First-principles data

Task: estimate the PET-OMat-S (machine-learned potential) result for a neutral vanadium interstitial in MoVS4 [P-6m2] (24-atom supercell, referenced to the pure elements) (remark: doubtful: it includes the strain energy of another functional's geometry).
Answer: formation enthalpy -0.07 eV

Task: estimate the DFT (r2SCAN) result for a neutral Ti-on-Si antisite in sphene (CaTiSiO5) [C2/c] (32-atom supercell, referenced to the pure elements) (remark: doubtful: it includes the strain energy of another functional's geometry).
Answer: formation enthalpy -0.11 eV

Q: What does PBE+D3(BJ) give for a neutral Se vacancy defect (site 6 of 6) in W3MoS2Se6 [P3m1] (36-atom supercell, referenced to the pure elements)?
A: The formation enthalpy is 3.01 eV.

Q: What does DFT-PBE give for a neutral Se vacancy defect (site 4 of 4) in Cd4ZnSe4Te [Cm] (30-atom supercell, referenced to the pure elements)?
A: The formation enthalpy is 2.78 eV.

Q: What does DFT (r2SCAN) give for a neutral Au vacancy defect in YAuPb [F-43m] (24-atom supercell, referenced to the pure elements)?
A: The formation enthalpy is 1.59 eV.

Task: estimate the DFT (LDA) result for a neutral H interstitial in InAlO3 [R3c] (40-atom cell, from the pure elements) (remark: doubtful: it includes the strain energy of another functional's geometry).
Answer: formation enthalpy 1.20 eV

Q: What does PBE+D3 give for a neutral S-on-Te antisite in ordered ZnS0.5Te0.5 [R3m] (28-atom supercell, referenced to the pure elements) (remark: doubtful: it includes the strain energy of another functional's geometry)?
A: The formation enthalpy is -0.94 eV.

Task: estimate the DFT (LDA) result for a neutral N vacancy defect (site 5 of 8) in ordered Ge2.5Sn0.5N4 [Pm] (28-atom supercell, referenced to the pure elements) (remark: doubtful: it includes the strain energy of another functional's geometry).
Answer: formation enthalpy 1.58 eV

Task: estimate the DFT-PBE result for a neutral Cd vacancy defect in ordered Cd0.75Zn0.25S [P-43m] (32-atom supercell, referenced to the pure elements) (remark: doubtful: it includes the strain energy of another functional's geometry).
Answer: formation enthalpy 3.55 eV

Task: estimate the rev-vdW-DF2 result for a neutral Li interstitial in Pb2SnO3 [P21/m] (24-atom cell, from the pure elements).
Answer: formation enthalpy 0.04 eV

Q: What does DFT-PBE give for a neutral B vacancy defect in calcite-type FeBO3 [R-3c] (40-atom supercell, referenced to the pure elements) (remark: doubtful)?
A: The formation enthalpy is 6.51 eV.

Task: estimate the DFT (r2SCAN) result for a neutral Cu-on-Ni antisite in NiCuSi [F-43m] (24-atom supercell, referenced to the pure elements) (remark: doubtful: it includes the strain energy of another functional's geometry).
Answer: formation enthalpy 0.65 eV

Q: What does DFT-PBEsol give for a neutral Ga-on-Mo antisite in A15 Mo3Ga [Pm-3n] (32-atom cell, Ga-rich)?
A: The formation enthalpy is 1.12 eV.

Q: What does DFT-PBE give for a neutral S-on-Sn antisite in Sr2SnS4 [Ama2] (28-atom supercell, referenced to the pure elements)?
A: The formation enthalpy is 3.08 eV.

Q: What does PET-OMat-S+D3(BJ) (machine-learned potential) give for a neutral Se-on-Ti antisite in TiSnS3Se [P3m1] (24-atom cell, from the pure elements)?
A: The formation enthalpy is 4.45 eV.

Task: estimate the PBE+D3 result for a neutral Sb-on-In antisite (next to 1 As, 1 P and 2 Sb) in In4PAs2Sb [Pm] (32-atom supercell, referenced to the pure elements) (remark: doubtful: it includes the strain energy of another functional's geometry).
Answer: formation enthalpy 1.45 eV

Task: estimate the DFT (LDA) result for a neutral Li interstitial in In5AlSb6 [Pm] (24-atom supercell, referenced to the pure elements) (remark: doubtful).
Answer: formation enthalpy -0.32 eV

Q: What does BLYP give for a neutral C interstitial in hexagonal Ta5Si3 (tantalum-rich, 32 atoms/cell) (remark: doubtful: it includes the strain energy of another functional's geometry)?
A: The formation enthalpy is -2.70 eV.

Q: What does r²SCAN+D3(BJ)-ATM give for a neutral As-on-In antisite (site 1 of 5) in In5AlAs6 [Cm] (36-atom cell, from the pure elements)?
A: The formation enthalpy is 2.15 eV.

Q: What does MACE-MPA-0 (machine-learned potential) give for a neutral Cu interstitial in HgZnSeTe [R3m] (28-atom supercell, referenced to the pure elements)?
A: The formation enthalpy is 0.89 eV.

Task: estimate the DFT-PBEsol result for a neutral Ge vacancy defect (site 2 of 2) in ordered Ge1.5Si1.5N4 [C2] (28-atom supercell, referenced to the pure elements).
Answer: formation enthalpy 8.65 eV

Q: What does DFT-PBE give for a neutral P-on-Al antisite in Al2NP [R-3m] (28-atom supercell, referenced to the pure elements) (remark: doubtful: it includes the strain energy of another functional's geometry)?
A: The formation enthalpy is 0.52 eV.

Task: estimate the DFT-PBE result for a neutral As-on-In antisite (site 1 of 3) in ordered In0.75Ga0.25As [P1] (32-atom supercell, referenced to the pure elements) (remark: doubtful: it includes the strain energy of another functional's geometry).
Answer: formation enthalpy 1.42 eV

Task: estimate the PET-OMat-S (machine-learned potential) result for a neutral Ga vacancy defect in 2H delafossite CuGaO2 (32-atom supercell at -1% equibiaxial strain parallel to (0001), pure elements as reservoirs).
Answer: formation enthalpy 6.40 eV